Ca$_{2}$WO$_{5}$ (C2/c, No. 15) by DFT-PBEsol → electron effective mass 0.99 m_0